At the r²SCAN level, an O atom (bonded to 1 In and 2 Ga; 1.32 Å from the defect) at interstitial H (charge -1; as a hydroxyl; nearest metals Ga at 2.5 Å, Ga at 2.5 Å, In at 2.5 Å, In at 2.6 Å and In at 2.7 Å) in indium gallium oxide (amorphous, 3 In per 1 Ga) (remark: not checked against measurements; a learned potential made the glass; metals trap two of the electrons, and in HSE06 such forms are almost never as stable as charge +1; without the cell's charged background, about 0.2 eV higher per unit of positive charge; with the core hole its sign may differ) shows an O 1s binding energy shift in the initial-state approximation, relative to the O mean in the pristine film of -0.03 eV and a defect-induced initial-state shift in the O 1s binding energy of the same atom of -0.39 eV.

At the r²SCAN level, an O atom (bonded to 3 Ga; 3.92 Å from the defect) at an O vacancy holding one H (charge +1; as H on metal; the missing O was bonded to 3 Ga; nearest metals Ga at 1.7 Å, Ga at 2.0 Å, Ga at 2.0 Å, Ga at 2.9 Å and Ga at 3.1 Å) in Ga2O3 (amorphous) (remark: not checked against measurements; a learned potential made the glass; without the cell's charged background, about 0.2 eV higher per unit of positive charge; with the core hole its sign may differ) shows an O 1s binding energy shift in the initial-state approximation, relative to the O mean in the pristine film of -0.02 eV and a defect-induced initial-state shift in the O 1s binding energy of the same atom of 0.16 eV.

At the r²SCAN level, an O atom (bonded to 3 In and 1 Ga; 2.58 Å from the defect) at an O vacancy (charge +2; the missing O was bonded to 3 In and 1 Zn; nearest metals In at 2.2 Å, Zn at 2.3 Å, In at 2.4 Å, In at 2.6 Å and Ga at 3.1 Å) in InGaZnO4 (amorphous) (remark: not checked against measurements; a learned potential made the glass; without the cell's charged background, about 0.2 eV higher per unit of positive charge; with the core hole its sign may differ) shows an O 1s binding energy shift in the initial-state approximation, relative to the O mean in the pristine film of 0.68 eV and a defect-induced initial-state shift in the O 1s binding energy of the same atom of 0.48 eV.

According to r²SCAN, an O atom (bonded to 1 In and 2 Ga; 3.11 Å from the defect) at interstitial H (charge -1; as a hydroxyl; nearest metals Ga at 2.4 Å, Ga at 2.4 Å, Ga at 2.4 Å, Ga at 2.5 Å and Ga at 2.8 Å) in a-In–Ga–Zn–O with cation ratio In:Ga:Zn = 1:4:1 (remark: not checked against measurements; a learned potential made the glass; it may ionize in a larger cell; metals trap two of the electrons, and in HSE06 such forms are almost never as stable as charge +1; without the cell's charged background, about 0.2 eV higher per unit of positive charge; with the core hole its sign may differ) has an O 1s binding energy shift in the initial-state approximation, relative to the O mean in the pristine film of -0.32 eV and a defect-induced initial-state shift in the O 1s binding energy of the same atom of -0.15 eV.

According to r²SCAN, an O atom (bonded to 2 In and 1 Ga; 3.03 Å from the defect) at interstitial H (charge +1; as a hydroxyl; nearest metals Ga at 2.4 Å, Ga at 2.5 Å, Ga at 2.5 Å, Ga at 2.7 Å and In at 3.2 Å) in amorphous In-Ga-Zn oxide (In:Ga:Zn = 1:3:2) (remark: not checked against measurements; a learned potential made the glass; without the cell's charged background, about 0.2 eV higher per unit of positive charge; with the core hole its sign may differ) has an O 1s binding energy shift in the initial-state approximation, relative to the O mean in the pristine film of 0.17 eV and a defect-induced initial-state shift in the O 1s binding energy of the same atom of 0.15 eV.

At the r²SCAN level, an O atom (bonded to 1 In, 1 Ga and 1 Zn; 1.87 Å from the defect) at an O vacancy holding two H (charge +2; as one H on metal and a hydroxyl; the missing O was bonded to 2 Ga and 1 Zn; nearest metals Ga at 1.8 Å, Zn at 1.9 Å, Ga at 2.0 Å, Ga at 3.2 Å and Ga at 3.4 Å) in a-In–Ga–Zn–O with cation ratio In:Ga:Zn = 1:1:4 (remark: not checked against measurements; a learned potential made the glass; without the cell's charged background, about 0.2 eV higher per unit of positive charge; with the core hole its sign may differ) shows an O 1s binding energy shift in the initial-state approximation, relative to the O mean in the pristine film of 0.58 eV and a defect-induced initial-state shift in the O 1s binding energy of the same atom of 0.61 eV.

At the r²SCAN level, an O atom (bonded to 2 Ga and 1 Zn; 3.67 Å from the defect) at interstitial H (charge +1; as a hydroxyl; nearest metals Ga at 2.4 Å, Zn at 2.5 Å, Ga at 2.7 Å, Ga at 2.8 Å and Zn at 2.8 Å) in gallium zinc oxide (amorphous, 2 Ga per 1 Zn) (remark: not checked against measurements; a learned potential made the glass; without the cell's charged background, about 0.2 eV higher per unit of positive charge; with the core hole its sign may differ) shows an O 1s binding energy shift in the initial-state approximation, relative to the O mean in the pristine film of 0.47 eV and a defect-induced initial-state shift in the O 1s binding energy of the same atom of 0.24 eV.

According to r²SCAN, an O atom (bonded to 3 In and 1 Zn; 2.98 Å from the defect) at interstitial H (charge +1; as a hydroxyl; nearest metals In at 2.5 Å, In at 2.6 Å, In at 2.7 Å, In at 2.7 Å and In at 3.0 Å) in amorphous In-Ga-Zn oxide (In:Ga:Zn = 5:1:3) (remark: not checked against measurements; a learned potential made the glass; without the cell's charged background, about 0.2 eV higher per unit of positive charge; with the core hole its sign may differ) has an O 1s binding energy shift in the initial-state approximation, relative to the O mean in the pristine film of 0.34 eV and a defect-induced initial-state shift in the O 1s binding energy of the same atom of 0.12 eV.

According to r²SCAN, an O atom (bonded to 2 In, 1 Ga and 1 Zn; 3.93 Å from the defect) at interstitial H (charge -1; as H on metal; nearest metals In at 1.8 Å, In at 2.2 Å, Ga at 2.9 Å, In at 3.0 Å and Zn at 3.7 Å) in a-In–Ga–Zn–O with cation ratio In:Ga:Zn = 3:1:1 (remark: not checked against measurements; a learned potential made the glass; usually not the lowest form at this charge; includes a lasting rearrangement of the glass; without the cell's charged background, about 0.2 eV higher per unit of positive charge; with the core hole its sign may differ) has an O 1s binding energy shift in the initial-state approximation, relative to the O mean in the pristine film of 0.72 eV and a defect-induced initial-state shift in the O 1s binding energy of the same atom of 0.08 eV.

At the r²SCAN level, an O atom (bonded to 2 In and 1 Ga; 3.62 Å from the defect) at interstitial H (charge -1; as a hydroxyl; nearest metals In at 2.6 Å, In at 2.8 Å, Ga at 2.9 Å, Ga at 3.0 Å and Ga at 3.4 Å) in indium gallium oxide (amorphous, 1 In per 2 Ga) (remark: not checked against measurements; a learned potential made the glass; metals trap two of the electrons, and in HSE06 such forms are almost never as stable as charge +1; without the cell's charged background, about 0.2 eV higher per unit of positive charge; with the core hole its sign may differ) shows an O 1s binding energy shift in the initial-state approximation, relative to the O mean in the pristine film of -0.23 eV and a defect-induced initial-state shift in the O 1s binding energy of the same atom of -0.30 eV.

According to r²SCAN, an O atom (of a hydroxyl; neighbours Ga at 1.97 Å (which has 5 O), Zn at 2.08 Å (4 O), In at 2.32 Å (3 O); H at 0.987 Å; 0.99 Å from the defect) at interstitial H (charge -1; as a hydroxyl; nearest metals Ga at 2.4 Å, Zn at 2.4 Å, Ga at 2.6 Å, In at 2.8 Å and Zn at 2.9 Å) in a-In–Ga–Zn–O with cation ratio In:Ga:Zn = 2:2:1 (remark: not checked against measurements; a learned potential made the glass; it may ionize in a larger cell; metals trap two of the electrons, and in HSE06 such forms are almost never as stable as charge +1; without the cell's charged background, about 0.2 eV higher per unit of positive charge; with the core hole its sign may differ) has an O 1s binding energy shift in the initial-state approximation, relative to the O mean in the pristine film of 1.19 eV and a defect-induced initial-state shift in the O 1s binding energy of the same atom of 1.30 eV.

At the r²SCAN level, an O atom (bonded to 2 In and 2 Zn; 2.83 Å from the defect) at an O vacancy holding two H (charge 0; as two H on metals; the missing O was bonded to 2 In and 1 Zn; nearest metals Zn at 1.9 Å, In at 2.0 Å, In at 2.1 Å, In at 3.1 Å and In at 3.4 Å) in indium zinc oxide (amorphous, 1 In per 1 Zn) (remark: not checked against measurements; a learned potential made the glass; includes a lasting rearrangement of the glass; with the core hole its sign may differ) shows an O 1s binding energy shift in the initial-state approximation, relative to the O mean in the pristine film of -0.40 eV and a defect-induced initial-state shift in the O 1s binding energy of the same atom of 0.06 eV.